DFT results

HfAs2 (space group Pnma), (102) surface / r2SCAN meta-GGA / surface energy σ 1.09 J/m²
CoMgOS (space group P63mc) / HSE06 hybrid DFT / calculated smallest direct gap 2.64 eV
Ag3Pd6Te (space group P21/m), C_i defect / r2SCAN meta-GGA / binding energy of an extra carbon atom to the host lattice -1.62 eV / change in cell volume induced by one extra carbon atom 9.8 Å³ / total magnetic moment of the cell with one extra C atom relative to the pristine cell 0.00 Bohr magnetons
W5Nb2Ta5 (space group C2/m) / r2SCAN meta-GGA / modulus of elasticity in shear 68 GPa / Young modulus 186 GPa
α-LaB3O6 / r2SCAN meta-GGA / self-trapped hole level depth 1.94 eV / hole self-trapping energy 0.64 eV / O-site self-trapped hole (STH) level above the valence band edge 1.94 eV
γ-In2Se3 (space group P61) / HSE06 hybrid DFT / calculated smallest direct gap 1.95 eV [measured: band gap 1.81 eV (γ)]
BePd2Ti (space group P4/mmm) / r2SCAN meta-GGA / average volume per atom 13.2 Å3/atom
PtIrLa3 (space group C2/m), (201) surface / r2SCAN meta-GGA / work function Φ 2.50 eV
AgGeAsSe (space group R3m), (10-14) surface / RPBE / surface energy σ 0.13 J/m²
MoP2 (space group Cmc21), He_i defect / r2SCAN meta-GGA / total magnetic moment of the cell with one extra He atom relative to the pristine cell 0.00 Bohr magnetons
Ba3ZnTiWO9 (space group P3m1) / HSE06 hybrid DFT / calculated smallest direct gap 4.55 eV / density 7.10 g/cc / energy above the lowest-energy combination of other phases 2 meV/atom
pyrochlore Nd2Ce2O7 / r²SCAN+rVV10 (remark: 4f levels left out) / calculated band-gap energy 2.41 eV
Be3Ni (space group I4/mmm), (110) surface / r2SCAN meta-GGA (remark: on (110), O next to Be, H to Ni) / kinetic barrier to dissociation of surface-bound H2O with the r2SCAN meta-GGA 0.52 eV / r2SCAN saddle-point energy for H2O dissociation -0.22 eV
Nb3Ge (space group P42/n), (130) surface / r²SCAN+rVV10 / surface energy σ 2.49 J/m²
Au3PbO6 (space group C2/m) / r2SCAN meta-GGA (remark: the magnetic order is undecided) / maximum local moment m_max 0.10 Bohr magnetons / saturation magnetic polarisation Js 0.06 T / FM stabilisation energy against the most favourable competing order 2 meV per magnetic atom
DyCuAl3 (space group I4mm) / r2SCAN meta-GGA / average volume per atom 17.9 Å3/atom